First-principles data

According to G₀W₀@r²SCAN + r²SCAN+rVV10 relaxation energies, an Er atom occupying a Mo lattice site (Er_Mo) in molybdenite (molybdenum(IV) sulfide) (P63/mmc) (remark: the carriers may be the host's own; not converged with the cell's size; not checked against measurements; 4f levels left out) has a (-2/-1) thermodynamic transition level above the valence band edge of 0.86 eV.
According to r²SCAN+rVV10, isopropoxodimethylaluminium adsorbed on a full inhibitor layer of acetic acid (bound by AcOH + OH* → C2H3O2* + H2O; 3.4 per nm²), less one molecule per cell, on OH-terminated amorphous SiO2 (4.1 OH nm⁻²) (in-plane cell area 1.45 nm²) (remark: not checked against measurements; one patch of a glass that a learned potential made; the slab has a lower form) has an energy change on adsorption of the intact molecule (negative if bound) of -1.44 eV.
At the RPBE ΔSCF on r²SCAN+rVV10 geometries level, an N atom (bonded to 3 C and Al) of intact adsorbed AlH3(NMe3) on pristine NiAl(110) (coverage = 1.08/nm2) (remark: not checked against measurements; the hole is probably overscreened in this small cell) shows a core-level N 1s binding-energy shift (relative to N bonded to 3 C and Al in gaseous AlH3(NMe3), after adding the adsorbate-free surface's work function) of -0.39 eV.
At the r²SCAN+rVV10//rev-vdW-DF2 level, solid In(hfac)(Me)2 (molecular crystal, space group I41/a, 8 formula units per primitive cell, an ordered model of a disordered crystal) (remark: the same calculation in rev-vdW-DF2 missed its lab check on differences between like compounds; the volume may be wrong, to judge by measurements; a free molecule has an imaginary mode) shows a ΔE_sub (static, no vibrations) of 107.8 kJ/mol and a sublimation enthalpy ΔH_sub at 298 K of 101.4 kJ/mol.
At the ωB97M-V//r²SCAN+rVV10 with a CCSD(T) cluster correction level, the reaction O-H* + SiH3(NiPr2) → O-SiH3* + HNiPr2 (first ligand exchange) on mixed OH- and H-terminated Ge(100)-(2×1), one of each on every dimer, OH all on one side of the dimer row (in-plane supercell area 1.28 nm²) (remark: r2SCAN+rVV10 missed its lab check on barriers; a higher saddle may lie on the way) shows an activation energy with respect to the adsorbed reactant of 0.59 eV and a transition-state energy relative to the separated reactants of -0.20 eV.
At the RPBE ΔSCF on r²SCAN+rVV10 geometries level, a surface Ru atom (bonded to H and 9 Ru, and to Si of the adsorbate; 0.1 Å above the adsorbate-free surface's top heavy atom) beside reacted SiH2 (split into SiH (on Ru) and H (on Ru)) on clean Ru(0001) surface (coverage = 0.99/nm2) (remark: its lab check passed, but had no case like this; other products may be lower) shows a Ru 3d5/2 core-level binding energy relative to EF (calibrated against one experimental peak) of 279.66 eV and a ΔEB(Ru 3d5/2) relative to the substrate line of -0.33 eV.
At the RPBE level, a single adatom of Cu on Co(0001) with one quarter of its top-layer sites taken by Mo (remark: the added element's arrangement is assumed) shows a shortest distance to an Co atom at the most stable adsorption site of 2.43 angstrom, a height above the topmost atom of the clean surface at the most stable adsorption site of 1.87 angstrom, a Bader charge in the most favourable adsorption site of 0.02 e and an abs(μ_spin) on the adatom (Hirshfeld, lowest site) of 0.07 μ_B.
At the r²SCAN level, the Σ3 (111) symmetric tilt grain boundary about the [1-10] axis in CsCl-type RuAl, with Co substituting for Ru (6.49 at/nm² of solute) (remark: the functionals differ on the solute's moment) shows a magnetic moment of the Co impurity of 1.21 μ_B.
At the TASK on r²SCAN+rVV10 geometries level, P-doped 2H-MoS2 (P63/mmc) with 1% of S sites substituted (3.7×10²⁰ cm⁻³) (bulk layered structure, periodically repeated neutral impurities, r2SCAN+rVV10 lattice of the pure host, spin-orbit coupling not included) (remark: not checked against measurements; the band edge that is followed isn't the host's outermost in this method) shows a calculated Eg (undoped host) of 1.226 eV.
According to HSE06, an interstitial Mn atom (Mn_i) in ordered Hf0.5Zr0.5O2 (Pc) (ordered alloy, lowest-energy configuration along the migration path) (remark: a rival form or path lies close; the supercell may bias an open shell's anisotropy; not checked against measurements) has a lowest principal elastic dipole moment at charge 0 (positive sign: defect expands the lattice) of 9.8 eV, a second-largest principal component of the elastic dipole tensor for charge state 0 (positive if the defect expands the lattice) of 11.9 eV and a maximum eigenvalue of the elastic dipole tensor Pij for q = 0 (positive = expansive) of 18.1 eV.
According to r²SCAN molecular dynamics, one impact of a neutral 30 eV Ar atom on graphite(0001) surface (0° off-normal, 0 K slab, initial line of flight 0.08 and 1.36 Å from two C atoms of the top layer, depth z positive into the slab from the outermost host atom) (remark: one trajectory, not a mean) has a projectile dNN (t = 1.1 fs) of 3.42 angstrom, a projectile dNN (t = 6.5 fs) of 2.77 angstrom, a projectile dNN (t = 12 fs) of 2.14 angstrom, a projectile dNN (t = 17.9 fs) of 1.62 angstrom, a projectile dNN (t = 22.5 fs) of 1.45 angstrom and a projectile dNN (t = 29.4 fs) of 1.65 angstrom.
According to r²SCAN, an In atom (bonded to 5 O; 2.98 Å from the defect) at interstitial H (charge +1; as a hydroxyl; nearest metals In at 2.6 Å, In at 2.6 Å, In at 2.7 Å, Ga at 2.8 Å and In at 3.0 Å) in a-In–Ga–Zn–O with cation ratio In:Ga:Zn = 4:2:3 (remark: not checked against measurements; a learned potential made the glass; without the cell's charged background, about 0.2 eV higher per unit of positive charge; with the core hole its sign may differ) has a ΔEB(In 1s, initial state) with respect to the pristine-film In average of 0.05 eV and an In 1s binding energy shift in the initial-state approximation, relative to the same atom without the defect of 0.16 eV.
At the ωB97M(2)//PBE0-D3(BJ) level, the gas-phase reaction TaCl4(NMe2) → TaHCl4 + MeN=CH2 (remark: not checked against measurements; the saddle lies below the separated products) shows a one-step activation enthalpy at 298 K of 180.0 kJ/mol.
According to LAK on r²SCAN geometries, a Zn atom (bonded to 5 O at 1.96 to 2.27 Å) in a-In–Ga–Zn–O with cation ratio In:Ga:Zn = 1:2:1 (quenched structure 3, no defects) (remark: such values missed their lab check; a learned potential made the glass; the sign means little, as η is near 1) has a ⁶⁷Zn quadrupolar coupling constant C_Q of 16.7 MHz.
At the r²SCAN+rVV10 level, 3-hexyne adsorbed on dimerized Si(100)-(2×1) surface saturated with one H atom per dimer atom (in-plane cell area 1.18 nm²) (remark: not checked against measurements) shows an energy change on adsorption of the intact molecule (negative if bound) of -0.36 eV.
According to PBEsol (partly with r²SCAN force constants) + T-matrix and Boltzmann transport, Mg on In's site in bixbyite In2O3 (Ia-3) (C2-symmetric In site, charge -1, no free-carrier scattering, 1e20 defects/cm³) (remark: the same calculation in r2SCAN missed its lab check on dopants that give free carriers; the defect's scattering is probably a little low) has a kL (T = 300 K, boundary scattering length 20 nm) of 3.44 W m-1 K-1, a kL (T = 300 K, boundary scattering length 100 nm) of 5.76 W m-1 K-1 and a kL (T = 300 K, boundary scattering length 1000 nm) of 9.71 W m-1 K-1.